With r2SCAN meta-GGA, we obtain for Hf1 O6 Sr2 Ti1 [Amm2] (applied [001]–[100] shear of +1.5%) a mean nearest-neighbour (NN) spacing of 2.090 Å, a minimum distance from Hf to its nearest neighbors of 2.010 Å and a longest center-to-vertex distance in the Hf coordination polyhedron of 2.075 Å.
Calculations on C2 Nb1 Si1 [R3m] with PET-OMat-S (machine-learned potential) yield an incompressibility of 184 GPa.
With r2SCAN+D3(BJ), we obtain for I4 Sn1 [P-43m] (remark: without LO-TO splitting) a highest phonon wavenumber at q = 0 (without LO–TO splitting) of 204 1/cm.
Calculations on Se7 Ta2 Te1 W2 [P1] (uniaxially strained by +2.4% along [001], zero transverse strain) with PBE+D3(BJ) (remark: doubtful: it relaxed to a cell whose proportions differ from the given one's by over 8%) yield a DOS near E_F (about ±0.4 eV) of 0.495 states/eV per atom, a strain-induced change in total energy of 5.472 meV atom⁻¹ and a σ_uniaxial (tensile > 0) of 3.511 GPa.